First-principles data

Calculations on the (0001) surface of corundum-type V2O3 (R-3c) (ending in V over 3 O) with r2SCAN yield a vertical relaxation of surface vanadium (negative towards the centre of the slab) of -0.52 Å. With HSE06, we obtain for monoclinic CuMnInTe3(010) (Cm, #8) (outermost layer CuMnInTe3, subsurface CuMnInTe3, from the bulk band edges) an ionization potential of 5.41 eV. Calculations on N on O's site in LaZnSbO (P4/nmm) with r²SCAN with HSE06 band edges yield an acceptor ionization energy (0/-) of 0.01 eV and a transition level ε(0/-) measured down from the CBM of 0.57 eV. With r²SCAN with HSE06 band edges, we obtain for a vanadium dopant on a U site in monoclinic Ba2CaUO6 (C2/m, #12) a transition level ε(2+/+) measured from the VBM of 0.80 eV, a transition level ε(2+/+) measured down from the CBM of 3.32 eV, a transition level ε(+/-) measured from the VBM of 1.40 eV and a transition level ε(+/-) measured down from the CBM of 2.71 eV. Calculations on tetragonal BeS(001) (P4_2/mnm, #136) (outermost layer BeS, subsurface BeS) with r2SCAN yield a surface energy of 0.65 J/m^2. With r²SCAN+rVV10, we obtain for rhombohedral Ba2PdIn (R3m, #160) a minimum palladium–indium bond distance d_min of 2.75 Å, a minimum barium–palladium bond distance d_min of 3.45 Å and a minimum barium–indium bond distance d_min of 3.48 Å. With HSE06, we obtain for a Cl dopant on a S site in tetragonal HgBeS2 (I-42d, #122) (remark: further charges may be stable) a transition level ε(+/-) measured from the VBM of 2.40 eV and a transition level ε(+/-) measured down from the CBM of 0.10 eV. With HSE06, we obtain for Ruddlesden-Popper SrLa2Al2O7(103) (outermost layer half a plane of Sr, subsurface O, from the bulk band edges) an E_vac − E_CBM of 1.06 eV.